DFT results

1. polar orthorhombic hafnium oxide (Pca2_1), nitrogen-nitrogen pair (N(O)–N(O)), charge +3, at a 3-fold site of O and a 4-fold site of O, C1 symmetry, atom: the other of the defect's two N, with 1 N and 2 Hf as neighbours: r²SCAN highest local vibrational mode (LVM) frequency with only this atom allowed to move 1344 1/cm, Einstein-oscillator wavenumber ν̃_E for one atom vibrating along its second-stiffest axis in an otherwise rigid lattice 578 1/cm, ν̃_E (softest axis, all other atoms fixed) 322 1/cm
2. diamond (carbon), boron-carbon pair (B(C)–C(i)), charge 0, C1 but nearly Cs symmetry, atom: the defect's C, with 2 C and 1 B as neighbours: r²SCAN highest local vibrational mode (LVM) frequency with only this atom allowed to move 1672 1/cm, Einstein-oscillator wavenumber ν̃_E for one atom vibrating along its second-stiffest axis in an otherwise rigid lattice 975 1/cm, ν̃_E (softest axis, all other atoms fixed) 352 1/cm